When LaAc3Fe4O12 (R32) is calculated with r2SCAN linear response, Monte Carlo, the Néel temperature by linear response is 706 K.
When Sm2CuIn3 (No. 25) is calculated with PBEsol, the PBEsol gap of the bands other than f, at the valence in the Hubbard-I limit is 0.0 eV.
When CuB9N9I (No. 143) is calculated with HSE06, the theoretical least direct gap is 3.14 eV.
When La2PdH2O2 (No. 64) is calculated with r²SCAN, the density is 6.59 g/cm³ and the cohesive energy is 5.30 eV/atom.
When YVO4 (No. 141) is calculated with HSE06, the theoretical band gap is 4.49 eV. Measurements on it find a band gap of 3.8 eV.
We ran r2SCAN+U on K3Mg2Ti2F13 (Amm2) and found that its magnetic moment is 0.00 μB/atom.
When Y2Mo3Si4 (No. 14) is calculated with r²SCAN, the volume is 16.8 Å³/atom.
We ran PBE on GdPt (No. 62) and found that its density is 12.74 g/cm³, its cohesive energy is 5.83 eV/atom and its states at Fermi level is 0.65 per eV per atom.